TaIr₃(110)/BAs(110) contact by r²SCAN+rVV10 with HSE06 band edges (remark: this method failed a lab check: a barrier's change between two metals on one substrate) => electron barrier 1.25 eV, hole barrier 0.504 eV
MgIn₂GeN₄ (space group I-42m) by HSE => computed band gap 1.95 eV
ThO₂(111)/Ir(001) interface by r²SCAN+rVV10 with HSE06 band edges => electron barrier 2.96 eV
Pm-3m NbIr3(111) on Cmc21 Zn2PN3(100) by r²SCAN+rVV10 with HSE06 band edges (remark: this method failed a lab check: a barrier's change between two metals on one substrate) => electron barrier 2.15 eV, hole barrier 2.07 eV
Ta₂Cr₃Ge (space group P6₃/mmc) by r²SCAN => density 11.76 g/cm³, energy above competing phases 34 meV/atom, cohesive energy 5.20 eV/atom, states at Fermi level 0.31 per eV per atom
P63/mmc Ru(10-11) on F-43m ZnS(110) by r²SCAN+rVV10 (remark: this method failed a lab check: work of separation) => work of separation 2.40 J/m²
MgSe₂(100) covered by monoclinic HfO₂(11-1) by r²SCAN+rVV10 => work of separation 0.610 J/m², shortest distance across 2.04 Å, interface dipole -0.506 eV
CdCN₂(01-12) covered by RbIO₃(11-20) by r²SCAN+rVV10 => work of separation 0.571 J/m², shortest distance across 2.32 Å, interface dipole -0.343 eV
ZnSnAs₂(110) covered by ZnTe(110) by r²SCAN+rVV10 => work of separation 1.18 J/m², shortest distance across 2.39 Å, interface dipole -0.0592 eV
YHfZr7Al3 (space group Amm2) by r²SCAN => density 6.38 g/cm³, energy above competing phases 54 meV/atom, cohesive energy 5.35 eV/atom, states at Fermi level 0.89 per eV per atom
P41212 Ti5Si4(101) on F-43m BAs(110), fit 2 by r²SCAN+rVV10 with HSE06 band edges (remark: this method failed a lab check: a barrier's change between two metals on one substrate) => electron barrier 1.21 eV, hole barrier 0.549 eV
ZnTe₀.₈₁₂₅S₀.₁₈₇₅/GaSb₀.₇₅As₀.₂₅ heterostructure on InP(110) by HSE06 with spin–orbit coupling => hole barrier from the first layer into the second -0.835 eV, computed first layer's gap 1.88 eV, computed second layer's gap 0.669 eV
SrF₂(111) covered by Cu₃Al(021) by r²SCAN+rVV10 => shortest distance across 1.83 Å, interface dipole 1.34 eV
rhombohedral Al₂O₃(0001)/ilmenite-type CaSnO₃(0001) heterojunction by r²SCAN+rVV10 with HSE06 band edges => valence offset (film less substrate) -0.336 eV, conduction offset (film less substrate) 3.06 eV
Ti₂Se(010) covered by Mg(0001) by r²SCAN+rVV10 => work of separation 1.53 J/m², shortest distance across 2.58 Å, contact potential 0.131 eV
Fm-3m MgSe(100) on P-4m2 Ga2AsP(001) [zincblende (100)] by r²SCAN+rVV10 => work of separation 1.00 J/m², shortest distance across 2.64 Å, interface dipole -0.757 eV